Q: What does PBEsol on HSE06 geometries give for the C-H pair (C_N–H_i) in hexagonal boron nitride (at the measured lattice, charge -1, spin 1/2, about C3v symmetry, nucleus: H with 1 C at 1.29 Å, part of the defect and with the most spin) (remark: this charge is never the stable one)?
A: The isotropic component of the ¹H hyperfine tensor is 209 MHz, the ¹H dipolar hyperfine coupling T (A∥ = a_iso + 2T) is 17.3 MHz and the Voronoi atomic spin population ρ is 0.165 electrons.

Q: What does harmonic transition-state theory on r²SCAN+rVV10//rev-vdW-DF2 give for HCOOH(ads) → CHOH(ads) + O(ads) on acetylacetonate-covered Ru(10-15) (1.8 ligands/nm²) (1.69 nm² cell, acac: acetylacetonate) (remark: the same calculation in rev-vdW-DF2 missed its lab check on clean surfaces' barriers; the barrier may be far too high, as the path may not begin at the reactant's lowest pose; the barrier may be too low, as DFT didn't follow the whole path; any barrier to entering the layer is left out)?
A: The common logarithm of the reaction probability per surface collision from the gas phase at 300 °C, layer blocking not included is 0.0.

Task: estimate the r2SCAN meta-GGA result for polar orthorhombic (Pca21) HfO2 with Sc on 6.25% of the cation sites and compensating vacancies on 1.56% of the O sites ((111) film at -2% biaxial strain, one quasi-random Hf30Sc2O63 cell, uniform polarization reversal through the tetragonal structure) (remark: not checked against measurements; the tetragonal structure is no minimum here, so the path may pass by others).
Answer: ΔEsw (switching barrier) 54.4 meV per formula unit, total energy change on polarization reversal with the dopant configuration frozen 2.9 meV per formula unit and Ps along c (ΔP/2) 51.9 μC/cm2

Q: What does DFT (PBEsol) give for the band of the symmetric Si-C stretch of CH3 bonded to Si (one mode per cell) at the reacting site after the step N-H* + SiMe3(NMe2) → N-SiMe3* + HNMe2 on amine-functionalized monoclinic HfO2(001) (3.8 bridging NH2 per nm², 3.8 bridging OH per nm²) (1.1 nm² surface cell) (remark: not checked against measurements; the product may have lower forms)?
A: The absolute IR intensity A per cell (E-field perpendicular to the surface) is 0.0 km/mol.

Task: estimate the rev-vdW-DF2 result for the reaction SiH3Cl* → SiH3* + Cl* on Ru/Si-terminated CsCl-type RuSi(110) precovered with 14.4 Si per nm² (0.97 nm² cell) (remark: this method missed its lab check on clean surfaces' barriers).
Answer: Ea from the adsorbed reactant 0.85 eV and transition-state energy relative to the gas-phase reactant 0.53 eV

Q: What does rev-vdW-DF2 give for the reaction Al(N(CH3)2)3* → Al(N(CH3)2)2* + N(CH3)2* on Al-terminated RuAl(100) precovered with 1.9 dmbd per nm² (1.61 nm² cell, dmbd: 2,3-dimethylbutadiene) (remark: this method missed its lab check on clean surfaces' barriers; the layer rearranges into a higher form than its reference, and a lower one may exist)?
A: The Ea from the adsorbed reactant is 1.48 eV and the transition-state energy relative to the gas-phase reactant is 0.77 eV.

Q: What does ωB97M-V/SMD//B3LYP-D4 give for the aqueous cleavage of the Si-H bond of Si(SiH3)2F-H (a cluster model of silicon) by water (helped by H3PO4) (3 further explicit waters, etchant at 1 mol/L, associative path) (remark: this method missed its lab check)?
A: The electronic energy of the reactant complex relative to the isolated reactants is -45.9 kJ mol⁻¹, the electronic energy of TS1 (Si–O bond formation) relative to the isolated reactants is 25.9 kJ mol⁻¹, the electronic energy of formation of the first intermediate (adduct) from the isolated reactants is 13.8 kJ mol⁻¹, the Eel(TS2, H transfer) − Eel(separated reactants) is 17.0 kJ mol⁻¹, the electronic energy ΔE of intermediate 2 (adduct) referenced to the free reactants is 7.7 kJ mol⁻¹ and the electronic energy of the third transition state relative to the separated reactants (Si-H breaks and H transfer) is 43.7 kJ/mol.

Task: estimate the HSE06-D3(BJ)//r²SCAN+rVV10 result for the reaction Y* + 3 F* + Al(CH3)3(g) → YF2(CH3)(g) + AlF(CH3)2(g) at the added Y atom (originally bonded to 6 F) on YF3(010) carrying one additional YF3 formula unit (1.66 nm² supercell) (remark: r2SCAN+rVV10 missed its lab check on which materials etch).
Answer: energy change of the overall reaction per etched atom 3.91 eV